Computed values

Within r2SCAN+rVV10, Y-doped wurtzite Zn0.67Mg0.33O with Y on 8.33% of cation sites and charge-compensating vacancies on 4.17% of cation sites (stress-free, one quasi-random Zn26Mg16Y4O48 cell, uniform polarization reversal through the layered hexagonal structure) (remark: this method missed its lab check; includes an atom's hop to another site; real films switch at far lower fields) is found to have an intrinsic switching field from the maximum slope of the energy path, forward of 9.5 MV/cm and an intrinsic coercive field from the maximum slope of the switching path, backward of 8.9 MV/cm. polar orthorhombic (Pca21) HfO2 with C on 3.12% of the cation sites (stress-free, one quasi-random Hf31CO64 cell, uniform polarization reversal with oxygen crossing the cation planes, through Pbcm) was studied in DFT-r2SCAN (remark: the same calculation in r2SCAN+rVV10 missed its lab check; real films switch at far lower fields), where its intrinsic switching field from the maximum slope of the energy path, forward equals 22.4 MV/cm and its intrinsic coercive field from the maximum slope of the switching path, backward equals 31.5 MV/cm. Within DFT-PBEsol, Hf0.5Zr0.5O2:Ti (Pca2₁, Ti on 6.25% of cation sites) ((111) film at +2% biaxial strain, one quasi-random Hf15Zr15Ti2O64 cell, uniform polarization reversal through the tetragonal structure) (remark: the same calculation in r2SCAN+rVV10 missed its lab check; real films switch at far lower fields) is found to have an intrinsic switching field from the maximum slope of the energy path, forward of 10.1 MV/cm and an intrinsic coercive field from the maximum slope of the switching path, backward of 9.8 MV/cm. HfO2 in the polar orthorhombic Pca2_1 phase ((001) film at +2% biaxial strain, uniform polarization reversal through the tetragonal structure) was studied in DFT (LDA) (remark: the same calculation in r2SCAN+rVV10 missed its lab check; the tetragonal structure is no minimum here, so the path may pass by others; real films switch at far lower fields), where its intrinsic switching field from the maximum slope of the energy path, forward equals 17.2 MV/cm and its intrinsic coercive field from the maximum slope of the switching path, backward equals 17.2 MV/cm. scandium-doped Hf0.5Zr0.5O2 in the polar Pca2_1 phase, Sc on 6.25% of cation sites with compensating V_O on 1.56% of O sites ((111) film at +1% biaxial strain, one quasi-random Hf15Zr15Sc2O63 cell, uniform polarization reversal through the tetragonal structure) was studied in r2SCAN+rVV10 (remark: this method missed its lab check; real films switch at far lower fields), where its intrinsic switching field from the maximum slope of the energy path, forward equals 11.2 MV/cm and its intrinsic coercive field from the maximum slope of the switching path, backward equals 10.6 MV/cm. polar orthorhombic (Pca21) ZrO2 with Ti on 6.25% of the cation sites (stress-free, one quasi-random Zr30Ti2O64 cell, uniform polarization reversal with the polar and spacer layers swapping roles) was studied in r2SCAN+rVV10 (remark: this method missed its lab check; another path to the same state is lower; real films switch at far lower fields), where its intrinsic switching field from the maximum slope of the energy path, forward equals 13.3 MV/cm and its intrinsic coercive field from the maximum slope of the switching path, backward equals 13.3 MV/cm. Within DFT-r2SCAN, HfO2:Si (Pca2₁, Si on 3.12% of cation sites) (stress-free, one quasi-random Hf31SiO64 cell, uniform polarization reversal with oxygen crossing the cation planes, through Pbcm) (remark: the same calculation in r2SCAN+rVV10 missed its lab check; real films switch at far lower fields) is found to have an intrinsic switching field from the maximum slope of the energy path, forward of 20.4 MV/cm and an intrinsic coercive field from the maximum slope of the switching path, backward of 20.4 MV/cm. Hf0.5Zr0.5O2:Ce (Pca2₁, Ce on 6.25% of cation sites) ((111) film at 0% biaxial strain, one quasi-random Hf15Zr15Ce2O64 cell, uniform polarization reversal through the tetragonal structure) was studied in DFT-r2SCAN (remark: the same calculation in r2SCAN+rVV10 missed its lab check; real films switch at far lower fields), where its intrinsic switching field from the maximum slope of the energy path, forward equals 11.9 MV/cm and its intrinsic coercive field from the maximum slope of the switching path, backward equals 11.9 MV/cm.